First-principles data

Task: estimate the PBEsol result for η2-AlCu ((001) plane strained biaxially by +2.25%).
Answer: mean density of states in a window of roughly ±0.2 eV centred on EF 0.213 states/eV per atom and average in-plane stress (tensile positive) 4.993 GPa

Q: What does LDA give for cubic Ni₂CoGe [F4̄3m, no. 216]?
A: The mean density of states in a window of roughly ±0.2 eV centred on EF is 1.050 states/eV per atom and the average Fermi velocity is 2.097 10⁵ m/s.

Q: What does r2SCAN give for Pd2In3 [P-3m1] (-1.2% biaxial strain in the (0001) plane)?
A: The mean density of states in a window of roughly ±0.2 eV centred on EF is 0.261 states/eV per atom and the average in-plane stress (tensile positive) is -2.455 GPa.

Q: What does LDA (VWN) give for tetragonal TaIr₃Al₂ [P4/mmm, no. 123] (at 5 GPa)?
A: The mean density of states in a window of roughly ±0.2 eV centred on EF is 0.263 states/eV per atom.

Task: estimate the HSE06 result for trigonal MoCr₃Al₂C₂ [P3m1, no. 156] ((101̄0) plane strained biaxially by +1%).
Answer: mean density of states in a window of roughly ±0.2 eV centred on EF 0.337 states/eV per atom, energy difference ΔE with respect to the unstrained lattice 3.176 meV atom⁻¹ and average in-plane stress (tensile positive) 4.581 GPa

Task: estimate the HISS result for triclinic MnAu₂Ag₆ [P1̄, no. 2].
Answer: mean density of states in a window of roughly ±0.2 eV centred on EF 0.239 states/eV per atom, DOS spin polarization near EF -5.64 % and maximum local spin moment 4.624 Bohr magnetons

Q: What does PBEsol give for Ni4AgGa [Cmmm]?
A: The mean density of states in a window of roughly ±0.2 eV centred on EF is 1.244 states/eV per atom, the modulus of rigidity (Hill average) is 62.59 GPa, the VRH-averaged elastic modulus E is 169.1 GPa, the VRH Poisson's ratio is 0.351, the polycrystalline P-wave velocity is 5.319 km/s and the transverse wave speed cT in a polycrystalline solid is 2.551 km/s.

Task: estimate the r2SCAN result for tetragonal Pd₅PbAs [P4/mmm, no. 123] (-2.4% biaxial strain parallel to (001), zero out-of-plane strain) (remark: doubtful).
Answer: mean density of states in a window of roughly ±0.2 eV centred on EF 0.373 states/eV per atom and energy difference ΔE with respect to the unstrained lattice 22.02 meV atom⁻¹